We ran RPBE on Ga2AlP3 [Cmc21] (Cmc21 order with 56% unlike pairs) and found that its calculated smallest direct gap is 1.690 eV.
We ran DFT-PBEsol on HgMgSe₂ [No. 156] (remark: doubtful: the gap is so narrow that the bands may be inverted) and found that its harmonic mean of the directional hole effective masses is 0.106 m0.
We ran DFT-PBE on Ba2Fe4P3Br3 [Amm2] (+3% uniaxial strain along [100]) and found that its density of states within about 0.4 eV of the Fermi energy is 0.629 states/eV per atom, its spin polarization near EF is -31.59 % and its highest spin magnetic moment among all atomic sites is 2.441 Bohr magnetons.
We ran PET-OMat-S (machine-learned potential) on Pd₈GeSi₃ [No. 6] and found that its incompressibility is 162 GPa.